the barium silver tantalum oxide Ba3AgTa2O9 (space group No. 12) was studied in DFT-r2SCAN, where its conduction-band density-of-states effective mass equals 3.2 m0, its N_c at room temperature equals 1.4e+20 cm⁻³, its spacing of the two lowest conduction bands in the spin channel of the CBM equals 2.76 eV, its m_h* equals 0.90 m0, its DOS effective mass m*_DOS (holes) equals 2.7 m0 and its effective valence band density of states (300 K) equals 1.1e+20 cm⁻³.
the Hf-Mn-In compound Hf2Mn2In (space group No. 65) was studied in DFT-r2SCAN, where its Hf 5d partial density of states at the Fermi level per eV per Hf atom equals 0.73, its Mn 3d partial density of states at the Fermi level per eV per Mn atom equals 0.62, its In 5s partial density of states at the Fermi level per eV per In atom equals 0.063 and its In 5p partial density of states at the Fermi level per eV per In atom equals 0.32.